Task: estimate the DFT (PBEsol) result for ordered Cd0.6Hg0.4S (No. 160).
Answer: mean atomic volume 25.0 Å3/atom

Task: estimate the DFT (PBEsol) result for molybdenum triboride (No. 166) ((0001)-plane biaxial strain: +1.6%).
Answer: mean atomic volume 9.2 Å3/atom

Task: estimate the r2SCAN+rVV10 result for TiZr2S3Se3 (No. 146).
Answer: mean atomic volume 23.1 Å3/atom

Q: What does PET-OMAD-S (machine-learned potential) give for ordered Ta0.5Nb0.5W (No. 216)?
A: The mean atomic volume is 16.5 Å3/atom.

Task: estimate the PBEsol+D3(BJ) result for AlBAs2 (No. 115) ((001)-plane biaxial strain: +0.75%).
Answer: mean atomic volume 17.7 Å3/atom

Task: estimate the r2SCAN+SOC result for Pt3P2 (No. 115).
Answer: mean atomic volume 15.7 Å3/atom

Task: estimate the BEEF-vdW result for MgZn3S3Se (Cm).
Answer: mean atomic volume 22.0 Å3/atom

Q: What does HISS give for BiSc3As4O16 (No. 3)?
A: The mean atomic volume is 11.1 Å3/atom.

Q: What does SevenNet-l3i5 (machine-learned potential) give for MoWNb (No. 156)?
A: The mean atomic volume is 16.7 Å3/atom.

Task: estimate the HSE06 hybrid DFT result for Mo2TaTi (No. 216).
Answer: mean atomic volume 16.1 Å3/atom

Task: estimate the HISS result for Ga2AlAg3O6 (No. 12).
Answer: mean atomic volume 11.5 Å3/atom

Task: estimate the SevenNet-0 (machine-learned potential) result for Zn2CsBO3Cl2 (No. 155) ((0001)-plane biaxial strain: -1%).
Answer: mean atomic volume 23.8 Å3/atom